[MACE-MPA-0 (machine-learned potential)] Na4AuIBrCl (space group P2/m), +1.6% [001] uniaxial strain, lateral dimensions fixed: ΔE vs. the undeformed cell = 0.709 meV/atom, uniaxial stress (tension positive) = 0.495 GPa